DFT results

DFT (PBEsol) predicts that InAlB2N4 (Pm) (-0.75% uniaxial strain along [001]) has a calculated band gap of 2.18 eV.

DFT (LDA) predicts that tetragonal ordered Ba2As0.5P0.5 (#123) (remark: without LO-TO splitting) has an ω_max(Γ) of 228 1/cm.